First-principles data

As measured, AgKSe (P4/nmm) has a density of 4.84 g/cm³ (PbFCl type, X-ray density, X-ray diffraction). With r2SCAN+rVV10, we obtain for AgKSe in P4/nmm a density of 4.93 g/cm3, an energy relative to competing phases of 8 meV per atom and a crystal binding energy relative to isolated atoms of 3.06 eV atom⁻¹. Experiment gives ZrSi (B27 orthorhombic, Pnma) a density of 5.56 g/cm³. With r2SCAN+rVV10, we obtain for CrB-type ZrSi a density of 5.66 g/cm3, an energy relative to competing phases of -105 meV per atom, a crystal binding energy relative to isolated atoms of 6.40 eV atom⁻¹ and a Fermi-level density of states of 0.24 per eV per atom. Calculations on NaGaH4 in Cmcm with r2SCAN+rVV10 yield a density of 2.12 g/cm3, an energy relative to competing phases of -15 meV per atom and a crystal binding energy relative to isolated atoms of 2.42 eV atom⁻¹. With r2SCAN+rVV10, we obtain for WTeO5 in P2_1 a density of 6.78 g/cm3, an energy relative to competing phases of 23 meV per atom and a crystal binding energy relative to isolated atoms of 5.38 eV atom⁻¹.